formula	symmetry	functional	remark	formation energy [eV/atom]
Ta2GaC	R-3m, #166	HSE06	-	-0.54
TiMo3Se5Te3	Cm, #8	OFR2	doubtful: it includes the strain energy of another functional's geometry	-0.61
FeCoIn	P3m1	LDA	-	0.16
GeSn5C2	Pm	BEEF-vdW	doubtful: it includes the strain energy of another functional's geometry	0.54